Calculated properties

## IrCo2Cu2Al5 in C2/m, Ga substituting for Al (next to 3 Al, 3 Co, 3 Cu and 2 Ir), 1 in 15
SevenNet-l3i5 (machine-learned potential) results
substitution energy: 0.44 eV